When the reaction HfCp2Cl2 → Hf(C5H5)2Cl* + Cl* (HfCp2Cl2 = dichlorobis(cyclopentadienyl)hafnium) at a full inhibitor layer of butanethiol (bound by BuSH → C4H9S* + ½ H2; 6.1 per nm²) on clean tungsten (110) surface (1.48 nm² cell, gas at 10 Pa) is calculated with transition-state theory on rev-vdW-DF2//r2SCAN+rVV10 (remark: not checked against measurements; a structure isn't fully relaxed; a surface atom is drawn up, over an unknown barrier; from a constrained structure, not a true saddle; its electronic state is in doubt; with estimated vibrations), the lg(k/s⁻¹) for the reaction starting from the adsorbed state, 250 °C is -62.0.

We ran transition-state theory on rev-vdW-DF2//r2SCAN+rVV10 on the reaction Mo(CO)6 → Mo(CO)5* + CO* at a full inhibitor layer of 2,2,6,6-tetramethyl-3,5-heptanedione (enol) (bound by Hthd → C11H19O2* + ½ H2; 1.7 per nm²) on TiN(100) (clean surface) (1.78 nm² cell, gas at 10 Pa) (remark: not checked against measurements; an unconfirmed saddle; with estimated vibrations) and found that its log10 of the reverse rate constant in s⁻¹ at 250 °C is 10.4.